Crystal  Space group  Method  Remark  Energy of mixing from SnGe5Si2 and SnC5Si2 in the I-4 structure [meV/atom]
SnGe4CSi2  P1  DFT (LDA)  doubtful: it includes the strain energy of another functional's geometry  76.20